[HSE] IGZO [P2/m], V(Ga)-Zn(Ga) associate, with its cations ordered, net spin 3 μB at charge +1 and 2 μB at charge 0, in a metastable form at charge +1 (remark: the same atoms are lower as another defect; such values missed their lab check): full width at half maximum of the emission band at 0 K for electron capture at charge +1 = 0.48 eV
[HSE06 ΔSCF on r²SCAN+rVV10 geometries] clean α-Al₂O₃(0001), C atom (in C6H16NSi; bonded to 3 H and C; one of 4 alike) of the adsorbed product of the step SiH3* → SiH2* + H* (earlier: SiH3(NiPr2) dissociates at its bond to NiPr2), coverage 0.73 per nm² (remark: its lab check passed, but had no case like this; the product may have lower forms): C 1s core-level binding energy (CLBE, from the surface's pre-adsorption vacuum level, aligned to one measured peak) = 289.12 eV
[RPBE//rev-vdW-DF2] reaction CH3* → CH2* + H* on Si-terminated PtSi(011) (axes b < a < c) precovered with 3.8 CH3 per nm², 1.58 nm² cell: intrinsic activation energy of the surface step, from the adsorbed reactant = 2.02 eV, transition-state energy relative to the separately adsorbed products = 1.15 eV, transition-state energy relative to that on the clean surface, both referenced to the gas phase = 0.11 eV
[LAK on r²SCAN geometries] a-In-Ga-O (cation ratio In:Ga = 1:1), O atom (bonded to 2 In and 1 Ga; 3.97 Å from the defect) at an O vacancy (charge +2; the missing O was bonded to 1 In and 2 Ga; nearest metals Ga at 1.8 Å, In at 1.9 Å, Ga at 2.9 Å, Ga at 3.2 Å and In at 3.7 Å) (remark: such values missed their lab check; a learned potential made the glass): ¹⁷O NMR quadrupolar coupling parameter C_Q = 4.28 MHz